- Li4OBr2 [I4/mmm]: DFT (PBEsol) lowest optical phonon at the zone centre (negative if imaginary) 88.53 cm⁻¹, mean electronic relative permittivity 3.581, long-wavelength refractive index (mean over directions) 1.892, birefringence (extraordinary less ordinary index) 0.001
- HfRhNiCu [Pmmm, no. 47]: HSE06 hybrid DFT lowest optical phonon at the zone centre (negative if imaginary) 124.3 cm⁻¹
- TaTiSi [I4/mmm, no. 139]: DFT (PBEsol) lowest optical phonon at the zone centre (negative if imaginary) 101.3 cm⁻¹
- NbV₃Ni₂ [Fmm2, no. 42], constrained to the Ta₃NbNi₂ lattice: r2SCAN meta-GGA lowest optical phonon at the zone centre (negative if imaginary) 86.54 cm⁻¹
- IrIn₆ [P4/mmm, no. 123], ε_biax = -3% in the (001) plane: PET-OMAD-S (machine-learned potential) lowest optical phonon at the zone centre (negative if imaginary) 24.21 cm⁻¹
- Ba₂AuO₂Cl [R-3m, no. 166], (11-20)-plane biaxial strain: +2%, cell clamped out of plane: DFT (PBEsol) lowest optical phonon at the zone centre (negative if imaginary) 38.25 cm⁻¹, mean electronic relative permittivity 3.698, long-wavelength refractive index (mean over directions) 1.923
- HfNbC [R3m, no. 160], constrained to the TiNbC lattice: PET-OMAD-S (machine-learned potential) lowest optical phonon at the zone centre (negative if imaginary) 179.9 cm⁻¹
- Cs₂CaI₄ [I4/mmm, no. 139]: r2SCAN meta-GGA lowest optical phonon at the zone centre (negative if imaginary) 21.11 cm⁻¹, mean electronic relative permittivity 2.935, long-wavelength refractive index (mean over directions) 1.713, birefringence (extraordinary less ordinary index) -0.009
- SrPd₂Au [R-3m, no. 166]: DFT (PBEsol) lowest optical phonon at the zone centre (negative if imaginary) 48.91 cm⁻¹, resistivity from phonons at 300 K (in the basal plane) 7.127 μΩ cm, resistivity from phonons at 300 K (along c) 40.59 μΩ cm, electron-phonon coupling constant λ 0.258, electrons' mean free path at 300 K 14.70 nm
- ScInW2O8 [P-3m1], at 4 GPa: r2SCAN meta-GGA lowest optical phonon at the zone centre (negative if imaginary) -56.99 cm⁻¹, mean electronic relative permittivity 3.709, long-wavelength refractive index (mean over directions) 1.926, birefringence (extraordinary less ordinary index) -0.108
- silicon dioxide [C2, no. 5]: non-SCC DFTB (tight binding) lowest optical phonon at the zone centre (negative if imaginary) 43.12 cm⁻¹
- CdRhF₆ [R-3, no. 148], constrained to the HgRhF₆ lattice: r2SCAN meta-GGA lowest optical phonon at the zone centre (negative if imaginary) 111.7 cm⁻¹
- germanium(IV) sulfide [Pnnm, no. 58]: vdW-DF2 lowest optical phonon at the zone centre (negative if imaginary) -88.70 cm⁻¹
- CsKGa₂Pb₂ [P4mm, no. 99]: DFT (PBEsol) lowest optical phonon at the zone centre (negative if imaginary) 27.84 cm⁻¹
- Sc₃Ru₂Ga [P4/mmm, no. 123]: PET-OMat-S (machine-learned potential) lowest optical phonon at the zone centre (negative if imaginary) 94.25 cm⁻¹
- CsAg2RhF6 [R-3], +1.6% uniaxial strain along [11-20], other dimensions held: DFT (PBEsol) lowest optical phonon at the zone centre (negative if imaginary) 38.98 cm⁻¹, mean electronic relative permittivity 3.269, long-wavelength refractive index (mean over directions) 1.808